Calculated properties

When the magnesium cobalt phosphide Mg3Co2P2 in #63 is calculated with r2SCAN, the Co 3d projected DOS at the Fermi level (states/eV per Co atom) is 0.58 and the P 3p projected DOS at the Fermi level (states/eV per P atom) is 0.19. We ran r2SCAN+U on SrCaVF6 in P-31c and found that its shear elastic modulus is 22.0 GPa, its elastic modulus is 59.2 GPa, its Poisson's ratio ν is 0.34, its ρ is 3.41 g/cm^3, its bulk modulus is 60.5 GPa and its A^U is 1.7. We ran r2SCAN on Mg2Ag3Zn in Cmmm and found that its dip position in the reflection spectrum is 580 nm and its dip reflectivity R_dip is 60 %. When the barium lanthanum telluride BaLa2Te3 in #164 is calculated with r2SCAN+rVV10, the CIE 1976 lightness is 44, the CIELAB a* is 10, the CIELAB b* is -6 and the CIE 1976 a,b chroma is 11. When the silver cobalt selenide AgCoSe4 in #10 is calculated with r2SCAN, the C46 is -8.9 GPa. When the cesium copper plutonium iodide Cs2CuPuI6 in #12 is calculated with r2SCAN+rVV10, the Cu–I nearest-neighbor distance is 2.52 Å, the Pu–I nearest-neighbor distance is 3.07 Å and the Cs–I nearest-neighbor distance is 3.91 Å. When V2Co3Ni3 in Pmmm is calculated with r2SCAN, the V 3d orbital occupancy per atom is 3.9, the centre of gravity of the occupied V 3d states with respect to the Fermi energy is -2.93 eV, the Co 3d orbital occupancy per atom is 7.8, the centre of gravity of the occupied Co 3d states with respect to the Fermi energy is -2.60 eV, the Ni 3d orbital occupancy per atom is 8.8 and the centre of gravity of the occupied Ni 3d states with respect to the Fermi energy is -2.57 eV. We ran r2SCAN on the Ta-Nb-V-Ru compound TaNbVRu in #216 and found that its Nb–Ru nearest-neighbor distance is 2.73 Å, its Nb–V nearest-neighbor distance is 2.73 Å and its Ta–V nearest-neighbor distance is 2.73 Å. We ran r2SCAN on the Sr-Mg-Au compound Sr3Mg7Au4 in #12 and found that its calculated bandgap is 0.00 eV. We ran r2SCAN+rVV10 on TaP4S5Cl5 in #2 and found that its electron effective mass along a direction 17° from [110] is 4.4 m₀, its effective mass of electrons at an angle of 15° to the normal of the ab plane is 6.3 m₀ and its electron effective mass along a direction 17° from [1−10] is 11 m₀. We ran r2SCAN on the Fr-K-Au compound FrKAu2 in #38 and found that its formation enthalpy is -0.30 eV atom⁻¹. We ran r2SCAN shifted to the HSE06 gap on perovskite KZnF3 in #221 and found that its absorption threshold for vertical transitions at α = 10 μm⁻¹ is 8.27 eV, its α_dir(589 nm) is 0.00 per μm and its theoretical maximum power conversion efficiency of a 0.5 μm thick solar cell from direct absorption is 0.0 %. We ran r2SCAN on the zinc aluminum sulfide ZnAl2S4 in #82 and found that its effective hole mass parallel to the ab plane is 1.9 m₀ and its effective mass of holes in the c direction is 2.1 m₀. We ran r2SCAN+rVV10 on Cs2Hg2GeBr4 in #139 and found that its energy offset between the first and second valence bands is 1.67 eV. We ran r2SCAN on Sr3NpZr2N6 in C2/m and found that its average volume per atom is 15.2 Å³/atom. We ran r2SCAN on the magnesium manganese sulfide Mg3MnS4 in #215 and found that its Mn 3d orbital occupancy per atom is 5.3, its normalized first moment of the occupied Mn 3d projected density of states about the VBM is -2.07 eV, its S 3p orbital occupancy per atom is 5.4 and its normalized first moment of the occupied S 3p projected density of states about the VBM is -2.23 eV. When RbNaHfBr6 in P-31c is calculated with HSE06, the calculated smallest valence-to-conduction band separation at the same k-point is 4.73 eV, the calculated E_g^SOC is 4.57 eV and the calculated minimum direct band gap with spin-orbit coupling is 4.57 eV. We ran r2SCAN on the Mo-Ni-Al compound MoNi14Al in #123 and found that its molybdenum electric field gradient (V_zz) is -0.95 ×10²¹ V/m², its η of the EFG at Mo is 0.00, its magnitude of e²qQ/h at the Mo site is 0.508 MHz, its frequency of the uppermost Mo NQR line is 0.152 MHz, its aluminum electric field gradient (V_zz) is -0.14 ×10²¹ V/m² and its η of the EFG at Al is 0.00. When the Ba-Mg-In compound Ba3Mg7In4 in #12 is calculated with r2SCAN, the average Ba Bader charge is 1.11 e, the average Mg Bader charge is 0.94 e and the average In Bader charge is -2.48 e. We ran r2SCAN+rVV10 on LaSb in P4/mmm and found that its optical dielectric constant (real part, 633 nm) is 9.7 and its Im(ε) at 633 nm is 16. We ran HSE06 on C16H16CdO10S in #5 and found that its calculated bandgap is 4.60 eV. We ran r2SCAN+rVV10 on C12H10Br2N2 in P21/c and found that its C 2p orbital occupancy per atom is 2.8, its normalized first moment of the occupied C 2p projected density of states about the VBM is -4.67 eV, its H 1s orbital occupancy per atom is 0.7, its normalized first moment of the occupied H 1s projected density of states about the VBM is -5.52 eV, its N 2p orbital occupancy per atom is 3.6 and its normalized first moment of the occupied N 2p projected density of states about the VBM is -3.11 eV. We ran r2SCAN on Sc6AgTe2 in Pnma and found that its density of states at the Fermi energy is 0.83 per eV per atom. We ran r2SCAN+rVV10 on Ag3TeSe2 in #11 and found that its shear elastic modulus is 10.6 GPa, its elastic modulus is 29.4 GPa, its Poisson's ratio ν is 0.38, its ρ is 6.94 g/cm^3, its bulk modulus is 40.2 GPa and its A^U is 1.6.